Computed values

Calculations on the reaction MoO2(acac)2* → MoO2(CH3C(O)CHC(CH2)O)(acac)* + H* on Mo(321) precovered with 7.8 O per nm² (1.67 nm² cell, acac: acetylacetonate) with optB88-vdW//rev-vdW-DF2 (remark: the same calculation in rev-vdW-DF2 missed its lab check on clean surfaces' barriers) yield an activation energy (Ea) relative to the adsorbed reactant state of 0.72 eV and a saddle-point energy with respect to the gaseous reactant of -3.13 eV.